Formula & Symmetry & System & Method & E$_{vac}$ − E$_F$ [eV] \\
\hline
Bi$_3$Ba$_2$ & Immm, no. 71 & (010)-oriented surface, slab thickness = 3.9 Å & revPBE+D3(BJ) & 4.1 \\